First-principles data

compound  space group  case  theory  lattice thermal conductivity along c at 300 K by the Boltzmann equation in HSE06 [W/(m K)]
TlGaSi2O6  P1  temperature: 300  HSE06  1.10